PBE0-D3(BJ)/SMD//B3LYP-D4 predicts that the aqueous cleavage of the Ge-Ge bond of Ge(OGeH3)(GeH3)2-GeH3 (a cluster model of germanium under its native oxide) by OH⁻ (3 further explicit waters, etchant at 1 mol/L, direct path with no adduct) (remark: this method missed its lab check; a structure keeps a stray imaginary mode) has an intermediate free energy referenced to the free reactants (bond broken, entering group bonded to the centre, 25 °C) of 63.7 kJ mol⁻¹.
ωB97M-V/SMD//B3LYP-D4 predicts that the aqueous cleavage of the Si-O bond of Si(OH)2-O in the ring Si(OH)2O(Si(OH)2O)2 (a cluster model of strained SiO2) by HF2⁻ (with 3 extra explicit water molecules and 1 M etchant, via an associative route) (remark: this method missed its lab check) has a relative Gibbs energy of the intermediate adduct (25 °C, separated reactants taken as zero) of 9.7 kJ mol⁻¹.